Simulation summary

According to GGA-PBE, tetragonal Ba2Te3 (I41md) (remark: doubtful: the gap is so narrow that the bands may be crossed or inverted) has a calculated band gap E_g of 0.11 eV.

According to r²SCAN, an ultrathin sheet of cadmium(II) fluoride (+0.8% uniaxial strain along a shortest lattice vector) has a calculated band gap E_g of 4.56 eV.